DFT results

We ran N12 on TaAu [P4/nmm, No. 129] and found that its formation enthalpy is 0.00 eV per atom.

When TiTaAgAl [Pmmm, No. 47] is calculated with PET-MAD-S 1.6 (machine-learned potential) (remark: without LO-TO splitting), the maximum zone-center phonon frequency (no LO-TO splitting) is 319 cm^-1.